Calculated properties

Mo3 Ti1 (#71) | DFT-r2SCAN | crystal density: 8.93 g/cm^3 | formation energy ΔE_cp relative to the most competing phases: 7 meV atom⁻¹ | cohesive energy per atom: 5.53 eV/atom | DOS(E_F): 0.63 per eV per atom
As1 Pd1 S1(100) slab (#198) | DFT-r2SCAN | electron work function: 5.1 eV
F1 In1 O1 (#70) | DFT-r2SCAN | crystal density: 6.57 g/cm^3 | formation energy ΔE_cp relative to the most competing phases: -23 meV atom⁻¹ | cohesive energy per atom: 4.34 eV/atom; vs lab value: density = 6.6 g/cm³
tetragonal zircon BiVO₄ | r2SCAN+rVV10 | shear modulus μ: 37 GPa | E: 102 GPa
As1 Sc1 Te1 (#129) | DFT-r2SCAN | magnetic moment: 0.0 Bohr magnetons per atom
KNdTe4 (P4/nbm) | r2SCAN+rVV10 (remark: with most of the surface rearranged) | elongation of the crystal's equilibrium form: 1 | Wulff shape flatness: 1.263 | Wulff area fraction of the main facet family: 27 % | surface energy weighted by Wulff facet area fractions: 0.46 J/m² | nanoparticle formation energy (size 5 nm): -1.011 eV/atom | sphericity of the Wulff shape: 0.94
GdFeO3-type LaTiO₃ | r2SCAN+rVV10 | bulk modulus B_0: 173 GPa
P8 S32 Sn7 Tl8 Zn1 (#1) | HSEsol | calculated bandgap: 2.3 eV
In1 La1 Pd2(11-20) slab (#194) | DFT-r2SCAN | electron work function: 3.5 eV
α-WB (I41/amd) | DFT-PBEsol | shear modulus μ: 217 GPa | E: 542 GPa; vs lab value: WB (β, orthorhombic Bf CrB-type, Cmcm): Young's modulus = 608 GPa
Ag7 Cr8 Pb1 S32 Zr8 (#42) | DFT-r2SCAN (remark: the magnetic order is undecided) | site magnetic moment (max.): 2.80 μB | magnetization: 0.01 T | absolute spin polarisation at the Fermi level: 28 % | energetic preference for ferromagnetism over the lowest-lying alternative ordering: -1 meV per magnetic atom
ordered NiGe₀.₇₅Si₀.₂₅(001) slab (#11) | DFT-r2SCAN | r2SCAN-calculated energy of nondissociative adsorption of H₂O: -0.52 eV